- La4NiAu3 (space group Pmm2): r2SCAN mean Bader basin volume (La) 23.9 Å³, mean Bader basin volume (Ni) 24.4 Å³, mean Bader basin volume (Au) 31.0 Å³
- Ni2RhZn (space group I4/mmm): r2SCAN reflectance (450 nm) 62 %, reflectance (550 nm) 69 %, reflectance (633 nm) 69 %, reflectance (650 nm) 69 %
- CsPaF6 (space group R-3): r2SCAN theoretical band gap 4.9 eV
- In(SeO3)Cl (space group Pbca): r2SCAN+rVV10 mean Bader basin volume (In) 12.2 Å³, mean Bader basin volume (Se) 14.7 Å³, mean Bader basin volume (Cl) 30.1 Å³, mean Bader basin volume (O) 14.3 Å³
- Sr3Ga3Ge2NbO14 (space group P321): r2SCAN field gradient Vzz (Nb) -5.78 ×10²¹ V/m², field gradient's asymmetry (Nb) 0.00, quadrupole coupling size (Nb) 44.7 MHz, highest NQR line (Nb) 7.46 MHz
- Hf3Au2In3 (space group P-62m): r2SCAN absorption of a small sphere in water (400 to 700 nm) 15 μm²/μm³, absorption of a small sphere in water (700 to 1350 nm) 3.7 μm²/μm³
- Pu3Br7F (space group Cm): r2SCAN+rVV10 field gradient Vzz (F) -2.98 ×10²¹ V/m², field gradient's asymmetry (F) 0.01
- RbIrPbH6 (space group P3m1), recoil-free γ-ray resonance absorption by iridium-193: r2SCAN isomer shift against Ir metal (Ir) 0.48 mm/s
- KInGe2O6 (space group C2/c): r2SCAN elastic constant (C44) 45.1 GPa, elastic constant (C55) 44.7 GPa, elastic constant (C66) 62.6 GPa, elastic constant (C15) 4.3 GPa, elastic constant (C25) -0.4 GPa, elastic constant (C35) 7.7 GPa
- Y3CoGa3 (space group C2/m): r2SCAN states at the Fermi level per eV per atom of its element (Y 4d) 0.73, states at the Fermi level per eV per atom of its element (Co 3d) 0.82, states at the Fermi level per eV per atom of its element (Ga 4s) 0.016, states at the Fermi level per eV per atom of its element (Ga 4p) 0.27
- KErP2S7 (space group P21/c): r2SCAN electrons per atom (filled shells, K 3p) 6.0, band centre from the valence band top (filled shells, K 3p) -12.89 eV, electrons per atom (filled shells, Er 5d) 1.8, electrons per atom (filled shells, P 3p) 2.8, electrons per atom (filled shells, S 3p) 4.6, band centre from the valence band top (filled shells, S 3p) -2.16 eV
- TbErAg2S4 (space group Cmm2): r2SCAN shifted to the HSE06 gap refractive index at long wavelengths 2.58, electronic permittivity 6.67, refractive index at 589 nm 2.78, birefringence at long wavelengths 0.083, birefringence at 589 nm 0.082, onset of direct absorption at 1 per μm 2.77 eV
- chromium germanium telluride (space group R-3): r2SCAN+rVV10 band centre from the valence band top (filled shells, Te 5s) -10.97 eV, electrons per atom (filled shells, Te 5p) 4.3, band centre from the valence band top (filled shells, Te 5p) -2.54 eV
- Ti2Mn3Ga (space group P63/mmc): r2SCAN interband ε2 (0.5 eV) 61, interband ε2 (0.75 eV) 50, interband ε2 (1 eV) 39, interband ε2 (1.25 eV) 33, interband ε2 (1.5 eV) 32, interband ε2 (2 eV) 25
- Fe3Co5 (space group Fmmm): r2SCAN plasma frequency 7.56 eV, rms Fermi velocity 6.57 ×10⁵ m/s, resistivity times mean free path 7.19 ×10⁻¹⁶ Ω m², lowest plasma frequency 7.52 eV, highest plasma frequency 7.60 eV, resistivity times mean free path along best axis 7.09 ×10⁻¹⁶ Ω m²
- Sc2PdCu (space group Fm-3m): r2SCAN states at the Fermi level 0.68 per eV per atom